Simulation summary

We ran PBEsol ΔSCF on r²SCAN+rVV10 geometries on a surface Hf atom (bonded to 6 O, and to Cl of the adsorbate; 1.1 Å below the adsorbate-free surface's top heavy atom) beside intact adsorbed AlCl3 on hydroxylated (001) surface of monoclinic HfO₂ with 7.6 bridging OH groups per nm² (at a coverage of 0.95/nm²) (remark: its lab check passed, but had no case like this; at best metastable, as a reacted form is lower; less sure for a transition metal in a compound) and found that its ΔE_B(Hf 4f7/2) relative to the substrate line is 0.40 eV.